At the N12 level, Fe$_3$Ni$_5$ (11-20) [R3m, no. 160] (4.9 Å film) shows an electronic DOS in a window of about ±0.2 eV centered on the Fermi energy of 1.412 states/eV per atom, a degree of spin polarisation around E$_F$ of -74.22 % and a maximum atom-resolved spin moment of 2.771 Bohr magnetons.
According to HSE06, Ag$_4$Al$_3$ (100) [C2/m, no. 12] (11.0 Å film) (remark: doubtful) has an electronic DOS in a window of about ±0.2 eV centered on the Fermi energy of 0.372 states/eV per atom.
At the MACE-MPA-0 (machine-learned potential) level, MgTiTa [P4/nmm, no. 129] shows a formation energy from the elements of 0.07 eV atom⁻¹.
According to r2SCAN, a P$_\text{C}$ center in Sc$_2$C [P-3m1, no. 164] (1 in 9) has a length of lattice vector a of 3.367 Å, a c-axis length of 5.683 Å, a ⟨d$_{NN}$⟩ (dopant site, 6-fold coordination) of 2.499 Å and a change in cell volume per atom of 3.038 %.
At the r2SCAN level, a Ga$_\text{W}$ center in WAs$_2$ [C2/m, no. 12] (1 in 12) shows a length of lattice vector a of 9.150 Å, a length of lattice vector b of 3.457 Å, a c-axis length of 7.606 Å, a ⟨d$_{NN}$⟩ (dopant site, 11-fold coordination) of 2.916 Å and a change in cell volume per atom of 1.786 %.
At the HSE06 level, SnGe$_2$ (110) [Imma, no. 74] (9.9 Å film, hydrogen-capped) shows a calculated VBM–CBM gap of 1.59 eV.
According to HSE06, a neutral Fe vacancy in MgFeRh4Al2 [P4/mmm] (32-atom cell) has an electronic DOS in a window of about ±0.4 eV centered on the Fermi energy of 0.270 states/eV per atom, a degree of spin polarisation around E$_F$ of -7.35 %, a net spin magnetization integrated over the cell of 14.02 Bohr magnetons and a maximum atom-resolved spin moment of 3.720 Bohr magnetons.
According to PBEsol, Ru$_4$Ni$_3$ [C2/m, no. 12] has a lowest optical-branch frequency at the BZ center (negative for an imaginary mode) of 122.3 1/cm.
According to r2SCAN, VCr2Fe6 [Immm] (remark: doubtful: the cell and its end members may not have kept one structure) has an enthalpy of mixing ΔH$_{mix}$ from the I4/mmm end members VCr$_8$ and VFe$_8$ of 66.37 meV/atom.
According to PBEsol, SrFeO$_6$I (11-20) [P312, no. 149] (10.4 Å film) (remark: not the ground state; doubtful: two programs disagree under PBEsol) has a γ$_{surf}$ of 0.45 J/m2.
At the AM05 level, a S$_\text{O}$ center (next to 1 Mn and 2 Ti) in TiMnO$_4$ [P2$_1$/c, no. 14] (1 in 24) shows a net spin magnetization integrated over the cell of 0.027 Bohr magnetons and a maximum atom-resolved spin moment of 2.579 Bohr magnetons.
At the rev-vdW-DF2 level, an As$_\text{S}$ center (site 2 of 2) in Ag$_2$ZnSnS$_3$Te [P1, no. 1] (1 in 15) (remark: doubtful: it includes the strain energy of another functional's geometry) shows a ΔE$_{sub}$ of 1.49 eV.
At the HSE06+D3(BJ) level, TiSn$_3$S$_2$Se$_6$ [P3m1, no. 156] shows a calculated largest gap near E$_F$ of 0.741 eV and a calculated electronic gap between occupied and empty levels of 0.741 eV.
According to HSE06, a Pb$_\text{Tl}$ center in Rb$_2$NaTlF$_6$ [Fm-3m, no. 225] (1 in 4) (remark: doubtful) has a calculated largest gap near E$_F$ of 2.908 eV.
According to r2SCAN, a P$_\text{As}$ center in In$_3$Al$_2$AsSb$_4$ [I-4m2, no. 119] (1 in 5) has a length of lattice vector a of 4.444 Å, a c-axis length of 31.52 Å, a ⟨d$_{NN}$⟩ (dopant site, 4-fold coordination) of 2.494 Å and a change in cell volume per atom of -0.426 %.
According to SevenNet-l3i5+D3(BJ) (machine-learned potential), an O$_\text{i}^{0}$ center in TiSnS$_3$Se [P3m1, no. 156] (36-atom cell, from the pure elements) has a ΔE$_f$ of -0.95 eV.